Crystal  Symmetry  Case  Method  Result
Sr2LuInTe4  P2/m  -  PBEsol+D3  B0 42 GPa
Ba-Cd-In compound Ba2CdIn7  No. 115  -  r2SCAN  volume per atom 29.9 Å3/atom
Mo-W-Pd-Pt compound Mo2W2PdPt7  No. 25  +1.5% biaxial strain parallel to (001)  EAM (force field)  volume per atom 16.0 Å3/atom
BiLaO6PbZr  No. 146  -  SevenNet-0 (machine-learned potential)  volume per atom 16.5 Å3/atom